Computed values

compound; symmetry; functional; frequency of the lowest Γ-point optical mode (negative values denote imaginary frequencies) [cm^-1]
Ga4TeS3; Cm; PET-OMAD-S+D3(BJ) (machine-learned potential); 40.37